Calculated properties

Within DFT (PBEsol), Lu2ScNbO7 (Cm) (remark: doubtful: two programs disagree under PBEsol) is found to have a mean electron mass of 2.80 m_e.